DFT results

formula & space group & case & method & lowest zone-center optical phonon frequency (negative if imaginary) [1/cm] \\
\hline
PtTiS$_{2}$Se$_{2}$ & P-3m1 & external pressure of 6 GPa & rVV10 & 52.48 \\
Ta$_{6}$CN$_{5}$ & Amm2 & - & PET-MAD-S 1.6 (machine-learned potential) & 143.7 \\
PtIr & P4/nmm & with the lattice vectors of FePt & PET-OMat-S (machine-learned potential) & 114.7 \\
ZrSnS$_{2}$Te$_{2}$ & Cm & - & rVV10 & 30.45 \\